formula	functional	crystallographic density Dx [g/cm³]	decomposition energy (negative if stable) [meV/atom]	atomisation energy per atom [eV/atom]	Fermi-level density of states [per eV per atom]	measured
pyrite-type PtBi2	r2SCAN+rVV10	13.34	7	4.01	0.27	density = 13.526 g/cm³ (pyrite, 298 K)